Simulation summary

1. SnGa$_4$Ag$_3$Ca$_2$ (space group #115): DFT (r2SCAN) 3d-projected local density of states at the Fermi level per eV per calcium atom 0.32, 4d-projected local density of states at the Fermi level per eV per silver atom 0.071, 4s-projected local density of states at the Fermi level per eV per gallium atom 0.050, 4p-projected local density of states at the Fermi level per eV per gallium atom 0.49, 5s-projected local density of states at the Fermi level per eV per tin atom 0.024, 5p-projected local density of states at the Fermi level per eV per tin atom 0.23
2. Sn$_2$LiNa$_3$O$_6$ (space group #12): DFT (r2SCAN) m$_h$* along a 3.4 m_0, hole effective mass along b 3.8 m_0, out-of-plane hole effective mass (⊥ ab) 22 m_0
3. Pt$_3$Na$_4$O$_8$ (space group #166): DFT (r2SCAN) cell volume per atom 12.6 A^3/atom
4. Ag$_2$RuLa$_5$ (space group #55): DFT (r2SCAN) bare Drude plasma energy 2.28 eV, minimum unscreened plasma energy over polarizations 1.97 eV, lowest volume plasmon energy E$_p$ 11.03 eV, −Re(ε)/Im(ε) at a wavelength of 633 nm 0.25, α$_s$ (opaque sample) 40 %, visible transmittance T$_{vis}$ at a film thickness of 10 nm 28 %
5. PaTe$_2$At$_2$ (space group #12): r2SCAN+rVV10 absolute value of the spin moment μ$_S$ at the Pa site (SOC included) 0.81 Bohr magnetons
6. GdCsO$_2$ (space group #166): DFT (r2SCAN) electron effective mass for density of states calculations 1.2 m_0, electron effective density of states (Nc) at room temperature 3.3e+19 cm^-3, spacing of the two lowest conduction bands in the spin channel of the CBM 0.29 eV, valence-band hole effective mass 6.5 m_0, m$_{dh}$* 8.4 m_0, effective density of states in the valence band at room temperature 6.1e+20 cm^-3
7. Pd$_7$Sb$_3$ (space group #12): DFT (r2SCAN) Drude plasma energy ħΩ_p 4.23 eV, RMS Fermi velocity 5.20 ×10⁵ m/s, ρ·λ 15.4 ×10⁻¹⁶ Ω m², lowest free-carrier plasma energy 3.63 eV, ħω_p (max) 4.54 eV, product of bulk resistivity and mean free path (ρ$_{0λ}$) along the optimal axis 13.2 ×10⁻¹⁶ Ω m²
8. Al$_5$Au$_7$Y (space group #44): DFT (r2SCAN) ε$_2$ at 0.5 eV excluding the intraband (Drude) term 130, ε$_2$ at 0.75 eV excluding the intraband (Drude) term 70, ε$_2$ at 1 eV excluding the intraband (Drude) term 58, ε$_2$ at 1.25 eV excluding the intraband (Drude) term 46, ε$_2$ at 1.5 eV excluding the intraband (Drude) term 36, ε$_2$ at 2 eV excluding the intraband (Drude) term 22